* LaPt2SnP (P4/nmm, no. 129), (110) surface, 6.7 Å film: r2SCAN meta-GGA surface energy 1.02 J/m2